Crystal & Case & Theory & Remark & Fragmentation energy at 0 K [eV] \\
\hline
gas-phase dissociation SeH(iPr)⁻ (in loosely held pieces) → SeH⁻ + iPr & - & ωB97M-V//ωB97X-D3(BJ) & not checked against measurements; the ion is at best metastable & 0.20 \\
gas-phase dissociation Se(OH)(OMe)⁺ → Se(OMe)⁺ + OH & - & ωB97M-V//ωB97X-D3(BJ) & not checked against measurements & 3.13 \\
the gas-phase dissociation SnCl2(OEt)⁺ → SnCl2 + OEt⁺ (rearranged) & - & ωB97M-V//ωB97X-D3(BJ) & not checked against measurements; the ion is at best metastable & -0.66 \\
removal of one neutral iodine atom from CF$_{2}$BrI⁺ in vacuum to leave CF$_{2}$Br⁺ & - & ωB97M-V//ωB97X-D3(BJ) & not checked against measurements & 0.37 \\
gas-phase dissociation Sn(NMe2)2⁻ → Sn(NMe2) + NMe2⁻ & - & ωB97M-V//ωB97X-D3(BJ) & not checked against measurements & 2.51 \\
the gas-phase dissociation GeCl3(NCO)⁻ → GeCl3⁻ + NCO & - & ωB97M-V//ωB97X-D3(BJ) & not checked against measurements & 1.91 \\
H⁻ formation from gas-phase HO$_{2}$⁻ by neutral loss of O$_{2}$ & parent molecule: hydroperoxyl radical & ωB97M-V//ωB97X-D3(BJ) & not checked against measurements & 2.20 \\
gas-phase dissociation ScH(vinyl)2⁻ (rearranged) → Sc(vinyl)2 + H⁻ & - & ωB97M-V//ωB97X-D3(BJ) & not checked against measurements & 2.88 \\
gas-phase dissociation SnCl2(NEtMe)⁻ → SnCl(NEtMe)⁻ + Cl & - & ωB97M-V//ωB97X-D3(BJ) & not checked against measurements & 4.46 \\
the gas-phase dissociation SnH3(SMe)⁻ → SnH3 + SMe⁻ & - & ωB97M-V//ωB97X-D3(BJ) & not checked against measurements & 1.26 \\
dissociation of MgF(NH$_{2}$)⁺ into MgF and NH$_{2}$⁺ in the gas phase & - & ωB97M-V//ωB97X-D3(BJ) & not checked against measurements & 5.70 \\
gas-phase dissociation IrS3⁺ (rearranged) → IrS2⁺ (rearranged) + S & - & ωB97M-V//ωB97X-D3(BJ) & not checked against measurements; unsure, as CCSD(T) disagrees; spin-contaminated; lacks the spin-orbit correction; a ground state's spin is unsure & 3.52 \\
the gas-phase dissociation Al(allyl)Me2⁻ → AlMe2 + allyl⁻ & - & ωB97M-V//ωB97X-D3(BJ) & not checked against measurements; the ion is at best metastable & 2.48 \\
gas-phase dissociation AlH(OH2)⁻ (in loosely held pieces) → Al(OH2)⁻ (rearranged) + H & - & ωB97M-V//ωB97X-D3(BJ) & not checked against measurements & 0.44 \\
gas-phase dissociation SnH2(NMe3)⁺ → SnH(NMe3)⁺ + H & - & ωB97M-V//ωB97X-D3(BJ) & not checked against measurements & 1.62 \\
gas-phase dissociation Zn(allyl)Cl⁺ → Zn(allyl)⁺ + Cl & - & ωB97M-V//ωB97X-D3(BJ) & not checked against measurements & 3.02 \\
F⁻ formation from gas-phase AlOF⁻ by neutral loss of AlO & - & ωB97M-V//ωB97X-D3(BJ) & not checked against measurements & 4.08 \\
the gas-phase dissociation EtCHO⁺ → CH2CHO⁺ (rearranged) + CH3 & parent molecule: propanal & ωB97M-V//ωB97X-D3(BJ) & not checked against measurements & 2.74 \\
gas-phase dissociation AsCl2(NHtBu)⁻ → AsCl2⁻ + NHtBu & - & ωB97M-V//ωB97X-D3(BJ) & not checked against measurements; a ground state's spin is unsure & 2.41 \\
dissociation of Pt(PF$_{3}$)$_{3}$⁺ into Pt(PF$_{3}$)$_{2}$ and PF$_{3}$⁺ in the gas phase & - & ωB97M-V//ωB97X-D3(BJ) & not checked against measurements & 4.36 \\
gas-phase dissociation Al(OMe)3⁻ → Al(OMe)2⁻ + OCH3 & - & ωB97M-V//ωB97X-D3(BJ) & not checked against measurements; the ion is at best metastable & 3.31 \\
gas-phase dissociation SnCl3(SMe)⁻ → SnCl2(SMe) + Cl⁻ & - & ωB97M-V//ωB97X-D3(BJ) & not checked against measurements & 2.12 \\
gas-phase dissociation C6F14⁻ (much stretched) → CF3CF2CFCF2CF2CF3⁻ + F & parent molecule: perfluorohexane & ωB97M-V//ωB97X-D3(BJ) & not checked against measurements & 2.06 \\
gas-phase dissociation HfCl3(Me-amd)⁺ → HfCl2(Me-amd)⁺ + Cl & Me-amd: N,N'-dimethylacetamidinato & ωB97M-V//ωB97X-D3(BJ) & not checked against measurements & 2.36 \\